DFT results

Calculations on the bond-breaking step that turns adsorbed CH3CH2CH2CH2 into adsorbed CH3CH2CH2CH plus hydrogen adatom on Al/Ru-terminated RuAl(110) with r2SCAN+rVV10//rev-vdW-DF2 (remark: not checked against measurements; the slab's lower magnetic state isn't used) yield a reaction energy at infinite separation of the adsorbed species of -0.38 eV.